β-LiPb (space group Pm-3m) (uniaxial strain ε = -1.2% along [110]) was studied in DFT (PBEsol), where its DOS within ~0.2 eV of EF equals 0.340 states/eV per atom, its average Fermi velocity equals 13.90 10⁵ m/s, its energy relative to the unstrained structure equals 0.454 meV atom⁻¹ and its σ_uniaxial (tensile > 0) equals -0.547 GPa.